First-principles data

1. PaAuCsS3 [Cmcm]: r2SCAN+rVV10 principal EFG component V_zz at the Au site -19.4 ×10²¹ V/m², asymmetry parameter η of the Au EFG tensor 0.24
2. Zn2AuMgSr [Imm2]: r²SCAN principal EFG component V_zz at the Au site -15.7 ×10²¹ V/m², asymmetry parameter η of the Au EFG tensor 0.72, magnitude of e²qQ/h at the Au site 208 MHz, highest zero-field quadrupole resonance frequency of the Au nuclei 113 MHz
3. AlAu2La [R-3m]: r²SCAN principal EFG component V_zz at the Au site 11.8 ×10²¹ V/m², asymmetry parameter η of the Au EFG tensor 0.00
4. Pt2YCa2 [P4/mbm]: r²SCAN principal EFG component V_zz at the Pt site -22.8 ×10²¹ V/m², asymmetry parameter η of the Pt EFG tensor 0.66
5. CaLaIr2Al [Imm2]: r²SCAN principal EFG component V_zz at the Ir site -38.9 ×10²¹ V/m², asymmetry parameter η of the Ir EFG tensor 0.56, magnitude of e²qQ/h at the Ir site 767 MHz, highest zero-field quadrupole resonance frequency of the Ir nuclei 403 MHz
6. PtMo3B3 [Cmcm]: r²SCAN principal EFG component V_zz at the Pt site 8.40 ×10²¹ V/m², asymmetry parameter η of the Pt EFG tensor 0.09
7. LaAu2Zn6 [P4/mmm]: r²SCAN principal EFG component V_zz at the Au site -11.2 ×10²¹ V/m², asymmetry parameter η of the Au EFG tensor 0.00
8. Al4Mg4La5 [I4/m]: r²SCAN principal EFG component V_zz at the Mg site 0.92 ×10²¹ V/m², asymmetry parameter η of the Mg EFG tensor 0.20, magnitude of e²qQ/h at the Mg site 4.44 MHz, highest zero-field quadrupole resonance frequency of the Mg nuclei 1.32 MHz, principal EFG component V_zz at the Al site 1.27 ×10²¹ V/m², asymmetry parameter η of the Al EFG tensor 0.59
9. BaPdIrO6 [P312]: r²SCAN principal EFG component V_zz at the Ir site 10.6 ×10²¹ V/m², asymmetry parameter η of the Ir EFG tensor 0.00
10. Ni2Ba2Si [R-3m]: r2SCAN+rVV10 principal EFG component V_zz at the Ba site -9.31 ×10²¹ V/m², magnitude of e²qQ/h at the Ba site 53.2 MHz, highest zero-field quadrupole resonance frequency of the Ba nuclei 26.6 MHz, principal EFG component V_zz at the Ni site 4.18 ×10²¹ V/m², magnitude of e²qQ/h at the Ni site 16.4 MHz, highest zero-field quadrupole resonance frequency of the Ni nuclei 8.19 MHz
11. Al2AuNi3Zr2 [P3m1]: r²SCAN principal EFG component V_zz at the Au site -12.4 ×10²¹ V/m², asymmetry parameter η of the Au EFG tensor 0.00, magnitude of e²qQ/h at the Au site 164 MHz, highest zero-field quadrupole resonance frequency of the Au nuclei 82.1 MHz
12. Ba8Pd5Au [I-4]: r²SCAN principal EFG component V_zz at the Au site -12.5 ×10²¹ V/m², asymmetry parameter η of the Au EFG tensor 0.00, magnitude of e²qQ/h at the Au site 165 MHz, highest zero-field quadrupole resonance frequency of the Au nuclei 82.4 MHz
13. OsNaCl5 [C2/c]: r2SCAN+rVV10 principal EFG component V_zz at the Os site -18.9 ×10²¹ V/m², asymmetry parameter η of the Os EFG tensor 0.60
14. Pt2SrSi [P6_222]: r²SCAN principal EFG component V_zz at the Pt site 29.8 ×10²¹ V/m², asymmetry parameter η of the Pt EFG tensor 0.31
15. Au10Pt2Sr [Fmmm]: r²SCAN principal EFG component V_zz at the Pt site -17.8 ×10²¹ V/m², asymmetry parameter η of the Pt EFG tensor 0.34
16. Pt4SrSi4 [I4/m]: r²SCAN principal EFG component V_zz at the Pt site 29.7 ×10²¹ V/m², asymmetry parameter η of the Pt EFG tensor 0.26
17. PtRhWV [Pmmm]: r²SCAN principal EFG component V_zz at the W site 1.89 ×10²¹ V/m², asymmetry parameter η of the W EFG tensor 0.83
18. OsFr2O2F4 [C2/m]: r²SCAN principal EFG component V_zz at the Fr site 5.13 ×10²¹ V/m², principal EFG component V_zz at the Os site -47.8 ×10²¹ V/m², asymmetry parameter η of the Os EFG tensor 0.02, magnitude of e²qQ/h at the Os site 995 MHz, highest zero-field quadrupole resonance frequency of the Os nuclei 497 MHz
19. AuNiNbTi [P4mm]: r²SCAN principal EFG component V_zz at the Au site -17.9 ×10²¹ V/m², asymmetry parameter η of the Au EFG tensor 0.00, magnitude of e²qQ/h at the Au site 237 MHz, highest zero-field quadrupole resonance frequency of the Au nuclei 118 MHz
20. Sc2HfCuAu2Zn3 [Amm2]: r²SCAN principal EFG component V_zz at the Hf site 10.8 ×10²¹ V/m², asymmetry parameter η of the Hf EFG tensor 0.11
21. IrAgNaF6 [P-31c]: r²SCAN principal EFG component V_zz at the Ir site -41.2 ×10²¹ V/m², asymmetry parameter η of the Ir EFG tensor 0.04, magnitude of e²qQ/h at the Ir site 813 MHz, highest zero-field quadrupole resonance frequency of the Ir nuclei 406 MHz
22. La3RhIr2Sn3 [P-62m]: r²SCAN principal EFG component V_zz at the Ir site 37.6 ×10²¹ V/m², asymmetry parameter η of the Ir EFG tensor 0.00, magnitude of e²qQ/h at the Ir site 741 MHz, highest zero-field quadrupole resonance frequency of the Ir nuclei 371 MHz
23. Zn7AuY2 [P-4m2]: r²SCAN principal EFG component V_zz at the Au site -14.3 ×10²¹ V/m², asymmetry parameter η of the Au EFG tensor 0.00, magnitude of e²qQ/h at the Au site 189 MHz, highest zero-field quadrupole resonance frequency of the Au nuclei 94.6 MHz
24. AuRhNi2 [P4/mmm]: r²SCAN principal EFG component V_zz at the Au site 9.31 ×10²¹ V/m², asymmetry parameter η of the Au EFG tensor 0.00, magnitude of e²qQ/h at the Au site 123 MHz, highest zero-field quadrupole resonance frequency of the Au nuclei 61.6 MHz
25. Y2LaSb [Cmcm]: r2SCAN+rVV10 principal EFG component V_zz at the La site 5.28 ×10²¹ V/m², asymmetry parameter η of the La EFG tensor 0.59, magnitude of e²qQ/h at the La site 26.3 MHz, highest zero-field quadrupole resonance frequency of the La nuclei 5.42 MHz, principal EFG component V_zz at the Y site -2.97 ×10²¹ V/m², asymmetry parameter η of the Y EFG tensor 0.02
26. Pd5PtAu6 [Immm]: r²SCAN principal EFG component V_zz at the Pt site -6.61 ×10²¹ V/m², asymmetry parameter η of the Pt EFG tensor 0.01
27. HgAgCaCl5 [C2/c]: r2SCAN+rVV10 principal EFG component V_zz at the Hg site -32.2 ×10²¹ V/m², asymmetry parameter η of the Hg EFG tensor 0.39, magnitude of e²qQ/h at the Hg site 301 MHz, highest zero-field quadrupole resonance frequency of the Hg nuclei 154 MHz
28. AuIr2RhLa6 [R3]: r²SCAN principal EFG component V_zz at the Au site -2.58 ×10²¹ V/m², asymmetry parameter η of the Au EFG tensor 0.00, magnitude of e²qQ/h at the Au site 34.1 MHz, highest zero-field quadrupole resonance frequency of the Au nuclei 17.0 MHz
29. IrRh2La6N [R3]: r²SCAN principal EFG component V_zz at the Ir site -10.5 ×10²¹ V/m², asymmetry parameter η of the Ir EFG tensor 0.00, magnitude of e²qQ/h at the Ir site 208 MHz, highest zero-field quadrupole resonance frequency of the Ir nuclei 104 MHz
30. Ir2PdSn4 [R-3m]: r²SCAN principal EFG component V_zz at the Ir site -17.7 ×10²¹ V/m², asymmetry parameter η of the Ir EFG tensor 0.00, magnitude of e²qQ/h at the Ir site 349 MHz, highest zero-field quadrupole resonance frequency of the Ir nuclei 175 MHz
31. SnPt6Ba2B [R-3m]: r²SCAN principal EFG component V_zz at the B site 0.11 ×10²¹ V/m², magnitude of e²qQ/h at the B site 0.106 MHz, highest zero-field quadrupole resonance frequency of the B nuclei 0.053 MHz
32. Au2SnBi [Pmmn]: r2SCAN+rVV10 principal EFG component V_zz at the Au site -13.3 ×10²¹ V/m², asymmetry parameter η of the Au EFG tensor 0.19, magnitude of e²qQ/h at the Au site 176 MHz, highest zero-field quadrupole resonance frequency of the Au nuclei 88.4 MHz